## Zn7CdS8 (space group Pm)
r2SCAN meta-GGA results
length of lattice vector a: 6.674 Å
lattice constant b: 3.841 Å
unit cell dimension c: 12.64 Å

## CdAg2SiTe4 (space group I-42m)
HSE06 hybrid DFT results
atomic volume: 31.6 Å³/atom

## Sn2AlMgSr (space group I-4m2), Sb substitutional on Sn, 1 in every 10 substituted
rev-vdW-DF2 results
DOS near EF (about ±0.4 eV): 0.351 states/eV per atom

## La2PdNiCu (space group P21/m)
PET-OMat-S (machine-learned potential) results
remark: without LO-TO splitting
highest phonon wavenumber at q = 0 (without LO–TO splitting): 155 cm⁻¹